a mean-field microkinetic model on optB88-vdW//rev-vdW-DF2 (worse than guessing on published processes) gives thermal ALD of Rh on Rh(111) from Rh(EtCp)(CO)2, then (CH3)3CNH2 (doses: 10 Pa for 2 s then 100 Pa for 10 s, with 5 s purges) (remark: this model missed its lab check; the model has no sink for the precursor's carbon, so any that stays limits growth; self-limited growth, with solid C favoured) a net Rh growth per cycle (200 °C) of 0.38 atoms/nm², a net Rh growth per cycle (300 °C) of 2.3 atoms/nm² and a net Rh growth per cycle (400 °C) of 3.7 atoms/nm².